According to r2SCAN + T-matrix and Boltzmann transport, Br on C's site in 3C-SiC (space group F-43m) (charge +1, no free-carrier scattering) (remark: this method missed its lab check on dopants that give free carriers; the defect's scattering is probably a little low; may not be converged in the phonon mesh) has a kL (300 K, defect conc. 1e17 cm⁻³) of 500 W/mK, a κ_lat(300 K) at a defect concentration of 1×10¹⁸ cm⁻³ of 472 W/mK, a lattice thermal conductivity κl (300 K, 1e19 defects/cm³) of 374 W/mK and a phononic thermal conductivity at 300 K with 1 × 10²⁰ defects per cubic centimeter of 202 W/mK.
At the HSE06 (partly with r2SCAN force constants) + T-matrix and Boltzmann transport level, the point defect Sc(In) in c-indium oxide (In site with C2 symmetry, charge state +2, free-carrier scattering neglected, defect concentration 1 × 10²⁰ cm⁻³) (remark: the same calculation in r2SCAN missed its lab check on dopants that give free carriers) shows a lattice thermal conductivity at 300 K with defect scattering from the mass difference only of 12.4 W/mK.
According to HSE06 (partly with r2SCAN force constants) + T-matrix and Boltzmann transport, As on Zn's site in ZnTe (space group F-43m) (charge +1, no free-carrier scattering, 1e20 defects/cm³) (remark: the same calculation in r2SCAN missed its lab check on dopants that give free carriers; the defect's scattering is probably a little low; from a small supercell, whose images affect the defect strongly) has a kL (T = 300 K, boundary scattering length 20 nm) of 2.28 W/mK, a kL (T = 300 K, boundary scattering length 100 nm) of 4.10 W/mK and a kL (T = 300 K, boundary scattering length 1000 nm) of 6.41 W/mK.
According to r2SCAN + T-matrix and Boltzmann transport, interstitial F in wurtzite GaN (space group P63mc) (charge +1, no free-carrier scattering, 1e20 defects/cm³) (remark: this method missed its lab check on dopants that give free carriers; the defect's scattering is probably a little low; rough, as an atom is too loosely held to be harmonic; its structure depends on the supercell's size) has a 300 K lattice thermal conductivity k⊥c of 109 W/mK and a κph(300 K) along c of 94.6 W/mK.
According to r2SCAN + T-matrix and Boltzmann transport, the point defect W(In) in ZB indium phosphide (electrically neutral, paramagnetic with 1 unpaired e⁻) (remark: this method missed its lab check; leaves out scattering by the defect's spin or reorientation; sensitive to a small gap between the defect's levels) has a kL (300 K, defect conc. 1e17 cm⁻³) of 64.1 W/mK, a κ_lat(300 K) at a defect concentration of 1×10¹⁸ cm⁻³ of 63.0 W/mK, a lattice thermal conductivity κl (300 K, 1e19 defects/cm³) of 54.6 W/mK, a phononic thermal conductivity at 300 K with 1 × 10²⁰ defects per cubic centimeter of 31.4 W/mK and a κ_lat(300 K) at a defect concentration of 1×10²¹ cm⁻³ of 13.9 W/mK.
At the HSE06 (partly with r2SCAN force constants) + T-matrix and Boltzmann transport level, interstitial Mg in BN (space group F-43m) (neutral, 1e20 defects/cm³) (remark: the same calculation in r2SCAN missed its lab check; from a small supercell, whose images affect the defect strongly) shows a LTC at 300 K with the defect modelled as massless and altering only the interatomic force constants of 291 W/mK.
At the r2SCAN + T-matrix and Boltzmann transport level, W on Si's site in zinc-blende GeSi (space group F-43m) (ordered model, charge -1, 1 unpaired electron, no free-carrier scattering, 1e20 defects/cm³) (remark: this method missed its lab check on dopants that give free carriers; leaves out scattering by the defect's spin or reorientation; the real, disordered material conducts heat much less well; the force constants are rough; sensitive to a small gap between the defect's levels) shows a lattice thermal conductivity at 300 K with defect scattering from the mass difference only of 42.7 W/mK and a LTC at 300 K with the defect modelled solely by changes in interatomic force constants of 53.5 W/mK.
According to HSE06 (partly with r2SCAN force constants) + T-matrix and Boltzmann transport, the point defect Fe(Ga) in corundum-type gallium oxide (orientation-averaged, defect charge +2, spin moment 3 μB, neglecting scattering by free electrons and holes) (remark: the same calculation in r2SCAN missed its lab check on dopants that give free carriers; the defect's scattering is probably a little low; leaves out scattering by the defect's spin or reorientation) has a kL (300 K, defect conc. 1e17 cm⁻³) of 14.7 W/mK, a κ_lat(300 K) at a defect concentration of 1×10¹⁸ cm⁻³ of 14.7 W/mK, a lattice thermal conductivity κl (300 K, 1e19 defects/cm³) of 14.5 W/mK, a phononic thermal conductivity at 300 K with 1 × 10²⁰ defects per cubic centimeter of 13.3 W/mK and a κ_lat(300 K) at a defect concentration of 1×10²¹ cm⁻³ of 8.81 W/mK.
At the PBEsol (partly with r2SCAN force constants) + T-matrix and Boltzmann transport level, Mn on Zn's site in wurtzite ZnO (space group P63mc) (charge +1, 4 unpaired electrons, no free-carrier scattering, 1e20 defects/cm³) (remark: the same calculation in r2SCAN missed its lab check on dopants that give free carriers; the defect's scattering is probably a little low; leaves out scattering by the defect's spin or reorientation; from a small supercell, whose images affect the defect strongly; sensitive to a small gap between the defect's levels) shows a 300 K lattice thermal conductivity k⊥c of 34.4 W/mK and a κph(300 K) along c of 36.0 W/mK.
At the HSE06 (partly with r2SCAN force constants) + T-matrix and Boltzmann transport level, the point defect Ga(Sn) in rutile tin dioxide (defect charge +1, conc. 1E20 cm-3, w/o free-carrier scattering, directional avg.) (remark: the same calculation in r2SCAN missed its lab check on dopants that give free carriers; the defect's scattering is probably a little low) shows a kL (T = 300 K, boundary scattering length 20 nm) of 9.89 W/mK, a kL (T = 300 K, boundary scattering length 100 nm) of 16.6 W/mK and a kL (T = 300 K, boundary scattering length 1000 nm) of 24.6 W/mK.
At the HSE06 (partly with r2SCAN force constants) + T-matrix and Boltzmann transport level, Ce on Zn's site in ZnInGaO4 (space group R3m) (ordered model, charge +2, no free-carrier scattering, 1e20 defects/cm³, averaged over directions) (remark: the same calculation in r2SCAN missed its lab check on dopants that give free carriers; the defect's scattering is probably a little low; the real, disordered material conducts heat much less well) shows a kL (T = 300 K, boundary scattering length 20 nm) of 4.69 W/mK, a kL (T = 300 K, boundary scattering length 100 nm) of 7.11 W/mK and a kL (T = 300 K, boundary scattering length 1000 nm) of 10.4 W/mK.
According to PBEsol (partly with r2SCAN force constants) + T-matrix and Boltzmann transport, the antimony monovacancy (V_Sb) in zinc-blende gallium antimonide (net charge +1 per defect, number density 1 x 10^20/cm^3, scattering by free charge carriers excluded) (remark: the same calculation in r2SCAN missed its lab check on dopants that give free carriers; the defect's scattering is probably a little low; from a small supercell, whose images affect the defect strongly; the host's gap nearly or wholly closes in this functional; a lower structure may have been missed; this charge state may not be the stable one) has a kL (T = 300 K, boundary scattering length 20 nm) of 2.37 W/mK, a kL (T = 300 K, boundary scattering length 100 nm) of 3.55 W/mK and a kL (T = 300 K, boundary scattering length 1000 nm) of 5.20 W/mK.
According to HSE06 (partly with r2SCAN force constants) + T-matrix and Boltzmann transport, the point defect Cu(Mg) in magnesium oxide (space group Fm-3m, no. 225) (charge state q = 0, spin S = 1/2, defect density 1×10²⁰ cm⁻³) (remark: the same calculation in r2SCAN missed its lab check; leaves out scattering by the defect's spin or reorientation; from a small supercell, whose images affect the defect strongly) has a lattice thermal conductivity at 300 K with defect scattering from the mass difference only of 47.0 W/mK and a LTC at 300 K with the defect modelled solely by changes in interatomic force constants of 48.1 W/mK.
At the r2SCAN + T-matrix and Boltzmann transport level, Ni on Ga's site in zinc-blende GaAs (space group F-43m) (neutral, 3 unpaired electrons, 1e20 defects/cm³) (remark: this method missed its lab check; leaves out scattering by the defect's spin or reorientation) shows a lattice thermal conductivity at 300 K with defect scattering from the mass difference only of 42.0 W/mK and a LTC at 300 K with the defect modelled solely by changes in interatomic force constants of 36.1 W/mK.
At the HSE06 (partly with r2SCAN force constants) + T-matrix and Boltzmann transport level, the point defect C(Be) in wurtzite beryllium oxide (space group P63mc, no. 186) (orientationally averaged, 1×10²⁰ cm⁻³ defects in the -2 charge state, C displaced on relaxation into an interstitial–vacancy-like pair, without phonon–carrier scattering) (remark: the same calculation in r2SCAN missed its lab check on dopants that give free carriers; the defect's scattering is probably a little low) shows a kL (T = 300 K, boundary scattering length 20 nm) of 36.9 W/mK, a kL (T = 300 K, boundary scattering length 100 nm) of 66.8 W/mK and a kL (T = 300 K, boundary scattering length 1000 nm) of 97.4 W/mK.
According to PBEsol (partly with r2SCAN force constants) + T-matrix and Boltzmann transport, N on Sb's site in AlSb (space group F-43m) (charge -1, 1 unpaired electron, no free-carrier scattering, 1e20 defects/cm³) (remark: the same calculation in r2SCAN missed its lab check on dopants that give free carriers; the defect's scattering is probably a little low; leaves out scattering by the defect's spin or reorientation) has a LTC at 300 K with the defect modelled solely by changes in interatomic force constants of 22.1 W/mK.
According to PBEsol (partly with r2SCAN force constants) + T-matrix and Boltzmann transport, interstitial Pt in wurtzite AlN (space group P63mc) (neutral, 1e20 defects/cm³, averaged over directions) (remark: the same calculation in r2SCAN missed its lab check) has a kL (T = 300 K, boundary scattering length 20 nm) of 23.3 W/mK, a kL (T = 300 K, boundary scattering length 100 nm) of 41.2 W/mK and a kL (T = 300 K, boundary scattering length 1000 nm) of 54.7 W/mK.
At the PBEsol (partly with r2SCAN force constants) + T-matrix and Boltzmann transport level, the point defect S(O) in alpha-alumina (space group R-3c, no. 167) (orientationally averaged, 1×10²⁰ cm⁻³ defects in the +4 charge state, S displaced on relaxation into an interstitial–vacancy-like pair, without phonon–carrier scattering) (remark: the same calculation in r2SCAN missed its lab check on dopants that give free carriers; the defect's scattering is probably a little low) shows a kL (T = 300 K, boundary scattering length 20 nm) of 8.85 W/mK, a kL (T = 300 K, boundary scattering length 100 nm) of 12.9 W/mK and a kL (T = 300 K, boundary scattering length 1000 nm) of 18.4 W/mK.
According to r2SCAN + T-matrix and Boltzmann transport, Ni on Al's site in zinc-blende AlAs (space group F-43m) (neutral, 3 unpaired electrons, 1e20 defects/cm³) (remark: this method missed its lab check; leaves out scattering by the defect's spin or reorientation) has a lattice thermal conductivity at 300 K with defect scattering from the mass difference only of 72.7 W/mK and a LTC at 300 K with the defect modelled solely by changes in interatomic force constants of 75.6 W/mK.
According to r2SCAN + T-matrix and Boltzmann transport, the point defect Al(i) in zinc-blende boron phosphide (space group F-43m, no. 216) (defect charge +2, spin moment 1 μB, 1×10²⁰ defects per cm³, phonon-electron scattering not included) (remark: this method missed its lab check on dopants that give free carriers; leaves out scattering by the defect's spin or reorientation; the force constants are rough; sensitive to a small gap between the defect's levels) has a LTC at 300 K with the defect modelled as massless and altering only the interatomic force constants of 277 W/mK.
According to PBEsol (partly with r2SCAN force constants) + T-matrix and Boltzmann transport, the point defect As(Si) in beta-silicon nitride (1×10²⁰ cm⁻³ defects in the -3 charge state, As displaced on relaxation into an interstitial–vacancy-like pair, without phonon–carrier scattering) (remark: the same calculation in r2SCAN missed its lab check on dopants that give free carriers; the defect's scattering is probably a little low; this method makes the pure crystal's conductivity far too high) has a 300 K lattice thermal conductivity k⊥c of 40.6 W/mK and a κph(300 K) along c of 64.5 W/mK.
At the HSE06 (partly with r2SCAN force constants) + T-matrix and Boltzmann transport level, the point defect C(O) in tetragonal germanium dioxide (1×10²⁰ defects per cm³ in the -1 charge state, 1 unpaired spin each, without phonon-carrier scattering, isotropic average) (remark: the same calculation in r2SCAN missed its lab check on dopants that give free carriers; leaves out scattering by the defect's spin or reorientation) shows a lattice thermal conductivity at 300 K with defect scattering from the mass difference only of 52.3 W/mK.
According to HSE06 (partly with r2SCAN force constants) + T-matrix and Boltzmann transport, the point defect C(Zn) in zinc-blende ZnSe (space group F-43m, no. 216) (electrically neutral) (remark: the same calculation in r2SCAN missed its lab check; from a small supercell, whose images affect the defect strongly) has a kL (300 K, defect conc. 1e17 cm⁻³) of 17.5 W/mK, a κ_lat(300 K) at a defect concentration of 1×10¹⁸ cm⁻³ of 17.1 W/mK, a lattice thermal conductivity κl (300 K, 1e19 defects/cm³) of 14.6 W/mK, a phononic thermal conductivity at 300 K with 1 × 10²⁰ defects per cubic centimeter of 8.60 W/mK and a κ_lat(300 K) at a defect concentration of 1×10²¹ cm⁻³ of 3.14 W/mK.
According to r2SCAN + T-matrix and Boltzmann transport, the point defect Ba(Si) in diamond cubic silicon (space group Fd-3m, no. 227) (charge state +1, 1 unpaired electron, off-center Ba, free-carrier scattering neglected) (remark: this method missed its lab check on dopants that give free carriers; leaves out scattering by the defect's spin or reorientation; rough, as it's largely extrapolated to long waves; rough, as an atom is too loosely held to be harmonic) has a κ_lat(300 K) at a defect concentration of 1×10²¹ cm⁻³ of 8.65 W/mK.